Computed values

## Hf3Se in Cmcm, orthorhombic
r2SCAN+SOC results
remark: doubtful: it includes the strain energy of another functional's geometry
heat of formation: -0.6 eV atom⁻¹

## Nb8Ge in Fmmm, orthorhombic
DFT (PBEsol) results
heat of formation: -0.1 eV atom⁻¹

## NbAu2 in Cmcm, orthorhombic
DFT (PBEsol) results
heat of formation: -0.1 eV atom⁻¹

## Sc4SiTe3 in I4/mmm
MACE-MPA-0 (machine-learned potential) results
heat of formation: -1.1 eV atom⁻¹